{"formula": "Ti4SnPN2(11-20)", "sg": "P-6m2", "case": "4.7 Å slab", "xc": "HSE06", "work function φ [eV]": 3.71}
{"formula": "intermetallic BaPd2Bi3", "sg": "R-3m", "case": "point defect Bi_i⁰, 24-atom cell, μi = μi(pure element)", "xc": "PBEsol", "formation energy E_f [eV]": 0.41}
{"formula": "CoTeMoO6", "case": "point defect V_O⁰ (1-fold site) in a sheet, cell size N_atoms = 36", "xc": "r²SCAN+rVV10", "remark": "not the ground state; doubtful", "CBM depth below vacuum [eV]": 4.48}
{"formula": "cobalt nickel platinum selenide CoNiPt2Se8", "sg": "P1", "xc": "PBEsol", "remark": "doubtful: it includes the strain energy of another functional's geometry", "formation energy [eV atom⁻¹]": -0.33}
{"formula": "Ge4C", "sg": "P-1", "case": "As substituting for Ge (site 4 of 4), 1 in 24", "xc": "LDA", "density of states N(E) averaged over approximately EF ± 0.4 eV [states/eV per atom]": 0.118}
{"formula": "intermetallic HfTiCu", "sg": "I4mm", "xc": "PBEsol", "remark": "without LO-TO splitting", "highest Γ-point phonon frequency [cm-1]": 246}
{"formula": "intermetallic Fe4Co", "sg": "P-3m1", "xc": "PBEsol", "volume per atom [Å³/atom]": 9.8}
{"formula": "CrGaB2O6", "sg": "R-3", "case": "point defect V_Ga⁰, cell size N_atoms = 40", "xc": "r2SCAN", "net magnetic moment of the simulation cell (spin only) [μ_B]": 9, "max. atomic spin moment ms [μ_B]": 2.857}
{"formula": "intermetallic HfCoAl2", "case": "film with its surfaces parallel to the (001) planes, film thickness ~13 Å, plane indexed on the ordered lattice, Ga replacing the outermost Al atoms", "xc": "r2SCAN", "work function φ [eV]": 4.33}
{"formula": "Ge2As2Te5", "sg": "P-3m1", "case": "point defect Cl_Ge, on 1 of 8 sublattice sites", "xc": "HSE06", "calculated largest spacing between adjacent energy levels near the Fermi level [eV]": 0.340, "calculated HOMO-LUMO gap [eV]": 0.000}
{"formula": "scandium iridium oxide Sc3IrO", "sg": "Cmcm", "case": "point defect V_Sc⁰ (15-fold site), cell size N_atoms = 30", "xc": "r2SCAN", "density of states N(E) averaged over approximately EF ± 0.4 eV [states/eV per atom]": 0.655}
{"formula": "rubidium silver niobium sulfide Rb2AgNbS4", "sg": "Fddd", "case": "(010) surface, 16.9 Å slab", "xc": "rev-vdW-DF2", "VBM depth below vacuum [eV]": 4.97}
{"formula": "intermetallic VSn2(0001)", "sg": "P6422", "case": "7.3 Å slab", "xc": "r2SCAN", "remark": "doubtful", "surface formation energy [J/m²]": 0.63}
{"formula": "lanthanum rhodium germanide LaRh4Ge2", "sg": "P42/mnm", "xc": "PBEsol", "volume per atom [Å³/atom]": 16.5}
{"formula": "copper niobium oxide Cu6NbO8", "sg": "Fm-3m", "case": "point defect V_Cu⁰, cell size N_atoms = 30", "xc": "PBEsol+DMFT", "highest long-lived on-site d-electron moment in the paramagnetic (PM) phase [μ_B]": 0.821, "largest instantaneous d-shell magnetic moment [μ_B]": 0.933}
{"formula": "K2B2S7", "sg": "P-1", "case": "point defect V_S⁰ (site 3 of 4), 44-atom cell, μi = μi(pure element)", "xc": "SevenNet-0 (machine-learned potential)", "formation energy E_f [eV]": 0.38}
{"formula": "Ga3AlN2P2", "sg": "P1", "case": "neutral Ga-on-P antisite (site 2 of 4), 32-atom cell", "xc": "HSE06", "calculated HOMO-LUMO gap [eV]": 0.000}
{"formula": "zirconium rhodium germanide ZrRh3Ge2", "sg": "P63/mmc", "case": "point defect V_Rh⁰ (11-fold site), cell size N_atoms = 36", "xc": "r2SCAN", "average outward breathing displacement of the defect's nearest neighbours [Å]": -0.069, "maximum change in position of a host atom [Å]": 0.166}
{"formula": "copper zinc tin sulphide (Cu2ZnSnS4)", "sg": "I-42m", "case": "point defect Mn_Sn, on 1 of 4 sublattice sites", "xc": "r2SCAN", "net magnetic moment of the simulation cell (spin only) [μ_B]": 3.057, "max. atomic spin moment ms [μ_B]": 3.922}
{"formula": "intermetallic LaYBi", "sg": "I4/mmm", "xc": "SevenNet-0 (machine-learned potential)", "remark": "without LO-TO splitting", "highest Γ-point phonon frequency [cm-1]": 118}
{"formula": "ZrTiTa2Si8", "sg": "C2", "case": "V substituting for Ta, 1 in 6", "xc": "WC", "density of states N(E) averaged over approximately EF ± 0.4 eV [states/eV per atom]": 0.435}
{"formula": "intermetallic Ca2Pd3Ga", "sg": "R-3m", "case": "point defect Ta_Ca, 25% Ta-doped", "xc": "r2SCAN", "density of states N(E) averaged over approximately EF ± 0.4 eV [states/eV per atom]": 0.598}
{"formula": "intermetallic MoPt3Ni3", "sg": "P63/m", "case": "point defect Zn_Ni, on 1 of 12 sublattice sites", "xc": "PBEsol", "density of states N(E) averaged over approximately EF ± 0.4 eV [states/eV per atom]": 0.963}
{"formula": "CsCl-type iron monoaluminide", "case": "vanadium at the aluminum position, on 1 of 16 sublattice sites", "xc": "PBEsol", "density of states N(E) averaged over approximately EF ± 0.4 eV [states/eV per atom]": 1.102, "spin polarization around the Fermi energy [%]": -53.44, "max. atomic spin moment ms [μ_B]": 0.739}
{"formula": "beryllium mercury telluride BeHg3Te4", "sg": "Amm2", "xc": "PBEsol", "bulk modulus B0 [GPa]": 44}
{"formula": "β-cobalt metal", "case": "point defect Pb_Co, on 1 of 27 sublattice sites", "xc": "BLYP", "remark": "doubtful", "net magnetic moment of the simulation cell (spin only) [μ_B]": 39.89}
{"formula": "magnesium yttrium telluride MgY2Te4", "sg": "C2/m", "case": "(010) surface, 10.6 Å slab", "xc": "HSE06", "calculated direct band gap [eV]": 2.115}
{"formula": "intermetallic Ti2Ru(010)", "sg": "Cmcm", "case": "13.2 Å slab", "xc": "HISS", "density of states N(E) averaged over approximately EF ± 0.2 eV [states/eV per atom]": 0.738}
{"formula": "intermetallic LaRhNiAl2", "sg": "P4/nmm", "xc": "MACE-MPA-0 (machine-learned potential)", "lowest q = 0 optical phonon frequency ν_opt (minus sign if imaginary) [cm-1]": 63.03}
{"formula": "InSnO3", "sg": "P-31m", "xc": "HSE06", "E_onset (α = 10 μm⁻¹) [eV]": 3.956, "spectral reflectance at 589 nm [%]": 10.44, "refractive index n (λ = 589 nm)": 1.954, "imaginary refractive index (589 nm)": 0.000, "refractive index n (λ = 193 nm)": 1.739, "imaginary refractive index (193 nm)": 0.828}
{"formula": "Cd2ZnS2Te(11-20)", "sg": "P3m1", "case": "6.2 Å slab", "xc": "PBEsol", "calculated electronic band gap [eV]": 1.60}
{"formula": "intermetallic Cu4ZnAl", "sg": "C2/m", "case": "point defect Ga_Zn, on 1 of 6 sublattice sites", "xc": "PBEsol", "ΔE_sub [eV]": -0.09}